Within DFT-r2SCAN, Rh6TiW [P-6m2, #187] is found to have an absorption cross section per unit volume of a small sphere in water from 400 to 700 nm of 5.5 μm²/μm³ and an absorption cross section per unit volume of a small sphere in water from 700 to 1350 nm of 3.1 μm²/μm³.